According to PET-OMAD-S (machine-learned potential), NbWCN (Pmm2) (+2.25% [001]/[010] shear strain) has an energy relative to the unstrained structure of 3.109 meV atom⁻¹ and a tangential stress of 4.220 GPa. At the MACE-MPA-0 (machine-learned potential) level, rocksalt YN (Fm-3m) ([110] axis strained uniaxially by -3%) shows an energy relative to the unstrained structure of 12.98 meV atom⁻¹ and a σ_uniaxial (tensile > 0) of -9.521 GPa. According to PET-OMat-S (machine-learned potential), SnSiGeO6 (P1) (under biaxial strain of -4.5% in the (001) plane) has an energy relative to the unstrained structure of 11.36 meV atom⁻¹ and an average in-plane stress (tensile positive) of -2.825 GPa. According to PET-OMat-S (machine-learned potential), rutile SnO2 (P42/mnm) (+3% biaxial strain in the (001) plane) has an energy relative to the unstrained structure of 17.02 meV atom⁻¹ and an average in-plane stress (tensile positive) of 6.861 GPa.